Cl2 Fe2 O1 S2 Sr2 in I4/mmm was studied in HSE06, where its bulk modulus B$_0$ equals 63 GPa.